compound & case & functional & remark & result \\
\hline
polar Pca2_1 Hf0.5Zr0.5O2(001) slab between the Ti faces of two TiN(111) electrodes shorted together & film: 8 cation layers of ordered alloy, electrodes: rock-salt TiN strained to film, model: abrupt and single-domain, P reference: cubic fluorite, top interface: 1/2 F added per outermost cation, P direction: toward top & r2SCAN+rVV10 & not checked against measurements & polarisation perpendicular to the film for its central atomic structure at E = 0, relative to Fm-3m fluorite 52.9 μC/cm²; out-of-plane strain at the film centre with respect to bulk constrained to the same in-plane lattice 0.0 %; average out-of-plane polar off-centering of cations relative to anions in the bulk 0.29 Å \\
short-circuited TiN(001)/KNbO3(001)/TiN(001) heterostructure with KNbO3 in the tetragonal P4mm phase & 17 cation planes thick, ending in NbO2, rock-salt TiN strained to fit the film, abrupt single-domain model & r2SCAN+rVV10 & not checked against measurements; the electrode is strained by up to 6.0%; carriers spilled into the film in r2SCAN+rVV10, so barriers and fields reflect a pinned band edge, not the interface & OOP polarization at E = 0 for the atomic configuration at the center of the film 32.5 μC/cm² \\